DFT results

At the optB88-vdW//rev-vdW-DF2 level, the reaction Si3H8* → SiH3SiH2SiH2* + H* on Si-terminated tetragonal WSi2(112) precovered with 12.9 O per nm² (1.24 nm² cell) (remark: not checked against measurements; the surface itself rearranges; it may split as it lands; may include a further rebuilding of the surface) shows a reaction energy (each species adsorbed separately) of -0.26 eV.
According to HSE06 at r2SCAN's lattice, Sc on Al's site next to Si on Al's site in wurtzite AlN in P63mc (charge -1, C1 symmetry, atom: the defect's Si, with 3 N, 1 Al and 1 Sc as neighbours) has a single-atom (Einstein) wavenumber (stiffest axis, with all other atoms held) of 558 cm-1.
According to r2SCAN with HSE06 band edges, the Ga_Ti defect in tausonite (SrTiO3) (remark: the host's gap is unsure; the carriers probably lie mostly on the host's atoms; this method missed its lab check) has a transition level above valence band (+1/-1) of 0.43 eV and a transition level below conduction band (+1/-1) of 2.90 eV.
At the r²SCAN level, a Ti vacancy in a stack of monoclinic HfO2(010) between TiN(001) electrodes with 7.5 more O per nm² (4.4 Å inside the electrode from interface 1, at a site bonded to 6 N, 9.4×10¹³ per cm²) (remark: one site in one model; not checked against measurements) shows a formation energy at the electrode's Fermi level (against hcp Ti) of 3.80 eV.
At the rev-vdW-DF2//r2SCAN+rVV10 level, pyridine adsorbed on 4H-SiC(000-1), with one H on each top C atom (undissociated, 1.02 molecules/nm²) (remark: not checked against measurements) shows an adsorption energy (negative if bound) of -0.38 eV.
According to optB86b-vdW on r2SCAN geometries, the In_Si defect in Pd2Si in P-62m, #189 (most favorable crystallographically distinct site) (remark: not checked against measurements) has a solution energy (against bulk In and bulk Si) of 0.62 eV.
At the r2SCAN + Landauer transport level, Mg substituting for Al at the Σ3 (111)[1-10] symmetric tilt grain boundary in CsCl-type NiAl (GB solute coverage = 1.76 atoms nm⁻²) (remark: this method missed its lab check on pure metals' clean boundaries; may not be converged) shows a specific resistance added to the clean boundary's of 0.109 fΩ m², a specific resistance of 0.809 fΩ m², a mean electron reflection probability of 46.6 % and a Landauer conductance per area of 0.5766 ×10¹⁵ S/m².
According to r2SCAN ΔSCF on r2SCAN+rVV10 geometries, an N atom (bonded to 2 C and Ta; N-C 1.45 to 1.46 Å, N-Ta 1.94 Å; one of 2 alike) of intact adsorbed Ta(NMe2)5 on fluorinated (-111) facet of m-HfO2 (θ_F = 18.3 nm⁻²) (areal coverage of 0.76 per square nanometer) (remark: not checked against measurements; the surface is metastable, as it has a lower form; a bond of the surface opens) has a core-level N 1s binding-energy shift (relative to N bonded to 2 C and Ta in gaseous Ta(NMe2)5, a mean over 5 such atoms) of 3.57 eV, an initial-state part of the N 1s shift (relative to N bonded to 2 C and Ta in gaseous Ta(NMe2)5, a mean over 5 such atoms) of 4.36 eV and a final-state (screening) part of the N 1s shift (relative to N bonded to 2 C and Ta in gaseous Ta(NMe2)5, a mean over 5 such atoms) of -0.79 eV.
According to LAK on r2SCAN geometries, an H atom (neighbours Zn at 1.68 Å (which has 4 O), In at 1.94 Å (5 O); nearest O at 2.27 and 2.52 Å) at interstitial H (charge -1; as H on metal; nearest metals Zn at 1.7 Å, In at 1.9 Å, In at 2.7 Å, In at 3.3 Å and Ga at 3.3 Å) in amorphous indium gallium zinc oxide with an atomic ratio of In:Ga:Zn = 5:1:3 (remark: such values missed their lab check, which had only other elements; a learned potential made the glass; usually not the lowest form at this charge; the sign means little, as η is near 1) has a quadrupole coupling C_Q of ²H of 0.038 MHz and a field-gradient asymmetry η of 0.94.
According to r2SCAN+rVV10, the band of the rock of NH2 bonded to Si (one mode per cell) at the reacting site before the step N-MoCl4* + NH3 → N-MoCl3(NH2)* + HCl (earlier: MoCl5 binds at N-H and loses Cl as HCl; one surface proton had also moved) on β-Si3N4(0001) with 6.0 NH2 and 6.0 NH per nm² (1.5 nm² cell) (remark: such values missed their lab check in r2SCAN+rVV10) has a harmonic wavenumber with D in place of H of 735 cm-1.
At the HSE06-D3(BJ)//r2SCAN+rVV10 level, the ligand transfer F* + Al(NMe2)3 → NMe2* + AlF(NMe2)2, which hands NMe2 to a top Li atom (originally bonded to 5 F) on LiF(100) (1.18 nm² cell) (remark: not checked against measurements) shows an adsorption energy before reaction (negative if bound) of -1.79 eV and a reaction energy (from the separated reactants to the separated products, in the surface's lowest form found) of 1.68 eV.
According to r²SCAN, La_Zr-H_i in ordered Hf0.5Zr0.5O2 in Pc, #7 (polar orthorhombic phase, alternating Hf/Zr (001) layers, charge state -2) (remark: such values missed their lab check) has an initial-state O 1s binding-energy shift from the perfect crystal (one atom 4.3 Å from the defect's centre) of -0.44 eV and an initial-state O 1s binding-energy shift from the perfect crystal (one atom 5.0 Å from the defect's centre) of -0.45 eV.
At the r²SCAN level, cleavage along the (01-12) plane of IrAl3 in P63/mmc, #194 (Na3As-type, cleaved between atomic planes spaced 0.89 Å apart, both surfaces Ir/Al-terminated) shows a traction (at a rigid opening of 1.4 Å) of 12.2 GPa, a traction (at a rigid opening of 1.9 Å) of 5.92 GPa, a traction (at a rigid opening of 2.6 Å) of 2.32 GPa and a traction (at a rigid opening of 3.6 Å) of 0.80 GPa.
At the LAK on r2SCAN geometries level, a Ga atom (bonded to 4 O; 2.54 Å from the defect) at an O vacancy (charge +2; the missing O was bonded to 2 In, 1 Ga and 1 Zn; nearest metals In at 2.1 Å, Zn at 2.3 Å, Ga at 2.5 Å, In at 2.7 Å and In at 3.4 Å) in amorphous In-Ga-Zn oxide (In:Ga:Zn = 4:2:3) (remark: such values missed their lab check; a learned potential made the glass) shows a quadrupole coupling C_Q of ⁷¹Ga of -28.1 MHz.
At the r2SCAN+rVV10//rev-vdW-DF2 level, the reaction Ru(EtCp)2* → Ru(cyclo[C(CH2CH3)CCHCHCH])(EtCp)* + H* on Ru(10-15) precovered with 5.9 CO per nm² (periodic surface cell of 1.69 square nanometres) (remark: the same calculation in rev-vdW-DF2 missed its lab check on clean surfaces' barriers; the barrier may be too low, as DFT didn't follow the whole path) shows an energy of the transition state less that on the clean surface, both relative to the gas of -0.23 eV.
At the LAK on r2SCAN+rVV10 geometries level, 2H-MoSe2 (P63/mmc) substitutionally doped with technetium to 6.7×10²⁰ cm⁻³ (4.17% of the molybdenum sites) (bulk layered crystal, periodic neutral dopants, undoped r2SCAN+rVV10 lattice, site symmetry mm2, no SOC) (remark: not checked against measurements; another form is close in energy, and other methods may prefer it) shows a shift on doping of the lowest level into which the conduction band edge splits (minority spin) of -0.036 eV, a spectral weight of the lowest level into which the conduction band edge splits (minority spin) of 85 %, a shift on doping of the second-lowest level into which the conduction band edge splits (minority spin) of 0.152 eV and a spectral weight of the second-lowest level into which the conduction band edge splits (minority spin) of 9 %.
According to GGA-PBEsol, the polar Pca2₁ phase of ZrO2 with 3.12 cat.% Ba and 6.25 cat.% Nb (zero stress, one Zr29Nb2BaO64 SQS supercell, coherent switching path through the t-phase) (remark: not checked against measurements) has a switching barrier of 38.9 meV per formula unit, an energy of the reversed state relative to the start, with the dopants left in place of -6.0 meV per formula unit and a spontaneous polarization (half the charge switched along c) of 54.2 μC/cm².
According to ωB97M-V//ωB97X-D3(BJ), the gas-phase dissociation Zr(tBu)(OMe)3 → Zr(OMe)3 + tBu (remark: not checked against measurements) has a bond dissociation energy at 0 K of 2.60 eV.
At the r2SCAN+rVV10 level, the reaction O-H* + O-BF2* → (O)2BF* + HF (later ligand exchange; following O-H* + BF3 → O-BF2* + HF; the grafted B is bonded to one O and one OH of the surface) on amorphous SiO2 with 4.1 × 10¹⁴ OH groups/cm² (computational cell spanning 1.45 nm^2) (remark: this method missed its lab check on barriers; one patch of a glass that a learned potential made) shows an activation barrier of 0.98 eV and a reverse barrier (from the adsorbed products) of 0.59 eV.
At the r²SCAN level, fluorine diffusing interstitially in Ti2AlN in P63/mmc, #194 (top of the 3D migration barrier, F in a 1Al+3Ti environment, host N off-lattice) shows a Bader charge of F of -0.96 e and a Bader volume of F of 9.8 Å³.
According to r²SCAN, an O atom (bonded to 2 In, 1 Ga and 1 Zn at 1.85 to 2.50 Å) in amorphous In-Ga-Zn oxide (In:Ga:Zn = 2:1:3) (defect-free, quenched sample 4) (remark: such values missed their lab check; a learned potential made the glass; the sign means little, as η is near 1) has a quadrupole coupling C_Q of ¹⁷O of 3.88 MHz and a field-gradient asymmetry η of 0.98.
At the one-shot HSE06 on r2SCAN+rVV10 orbitals and geometries level, a free-standing ZrO2 slab (parent phase: monoclinic P21/c, orientation: (111), cation layers: 6) (bare, 1 Ge_Zr per 49 Å² cell, dopants in the second cation layer) (remark: not checked against measurements; the k-mesh can miss a band edge) shows an ionisation energy (face near the dopants) of 7.84 eV, an ionisation energy (far face) of 7.71 eV, an electron affinity (face near the dopants) of 2.60 eV, an electron affinity (far face) of 2.47 eV and a calculated band gap (counting any surface states) of 5.24 eV.
At the r2SCAN-D4/SMD//B3LYP-D4 level, water-induced B-N bond scission in the B(OH)2-NHBH2 model cluster for boron nitride, aqueous phase (associative route in pure H₂O, 3 explicit waters in addition to the reactants) (remark: this method missed its lab check) shows a Gibbs energy of the reactant complex relative to the separated reactants (25 °C) of 10.9 kJ/mol, a Gibbs energy of the second transition state relative to the separated reactants (3 H transfers, 25 °C) of 87.0 kJ/mol and a Gibbs energy of the second intermediate relative to the separated reactants (adduct, 25 °C) of 63.3 kJ/mol.
At the HSE level, near-interface N_O in an a-Al2O3/a-InGa3Zn2O8 stack (0.2 Å deep in the a-InGa3Zn2O8 layer measured from interface 1, bonded to 1 Al, 1 Ga and 1 Zn) (remark: one site in one model; a metastable level; the glass itself may hold the carrier; not converged with the cell's size; this method missed its lab check; includes rebonding) shows a mass-weighted displacement ΔQ between the charge states (+1/0) of 17.9 amu^½ Å.